DFT (r2SCAN) predicts that wurtzite Al0.75Sc0.25N with P on 4.17% of the anion sites (stress-free, one quasi-random Al36Sc12P2N46 cell, single domain) (remark: not checked against measurements) has a piezoelectric constant e33 of 1.96 C/m², a piezoelectric constant e31 of -0.60 C/m², a piezoelectric constant e15 of -0.23 C/m² and a piezoelectric constant e31,f of a clamped film of -1.47 C/m².
DFT (r2SCAN) predicts that HfO₂:Ce (Pca2₁, Ce on 6.25% of cation sites) ((111) film at +3% biaxial strain, one quasi-random Hf30Ce2O64 cell, single domain, axis 1 the long one and 3 along the polarization as counted from fluorite) (remark: not checked against measurements) has an elastic constant C11 of 115 GPa, an elastic constant C22 of 336 GPa, an elastic constant C33 of 337 GPa, an elastic constant C23 of 78 GPa, an elastic constant C13 of -6 GPa and an elastic constant C12 of 19 GPa.